Calculated properties

According to HSE06//r2SCAN+rVV10, the reaction O(surface) + 2 HCl(g) → 2 Cl(surface) + H2O(g) on previously adsorbate-free (110) face of rutile-structure TiO2 in which 2 chlorine atoms take the place of each of 1.7 oxygen atoms per nm² (1.15 nm^2 surface supercell) (remark: not checked against measurements; a rebuilt layer, which a real surface needn't reach; sensitive to the slab's thickness) has a cumulative average reaction energy up to this coverage, starting from zero of -0.94 eV and a mean energy change of the reaction on going from 0.9 nm⁻² to this coverage of -0.85 eV. At the RPBE//r2SCAN+rVV10 level, the reaction OH(surface) + HF(g) → F(surface) + H2O(g) on reconstructed hydroxylated (0001) surface of hexagonal La2O3 with 10.0 of its OH groups per nm² replaced by fluorine (1.20 nm^2 surface supercell) (remark: not checked against measurements; a rebuilt layer, which a real surface needn't reach) shows a cumulative average reaction energy up to this coverage, starting from zero of -0.84 eV and a mean energy change of the reaction on going from 7.5 nm⁻² to this coverage of -0.76 eV. According to r2SCAN+rVV10, the reaction 1/2 O2(g) → O(surface) on initially bare Cu(100), after adsorbing 15.8 O per nm² (1.01 nm² cell) (remark: this method missed its lab check; a rebuilt layer, which a real surface needn't reach; r2SCAN+rVV10's magnetism here may be an artefact) has a cumulative average reaction energy up to this coverage, starting from zero of -1.60 eV and a mean energy change of the reaction on going from 11.8 nm⁻² to this coverage of -1.20 eV. At the RPBE//r2SCAN+rVV10 level, the reaction H(g) → H(surface) on Ni(111) + 19.2 H/nm² (adsorbed on the bare surface) (0.62 nm^2 surface supercell) (remark: r2SCAN+rVV10 missed its lab check; its electronic state is in doubt) shows a cumulative average reaction energy up to this coverage, starting from zero of -2.61 eV.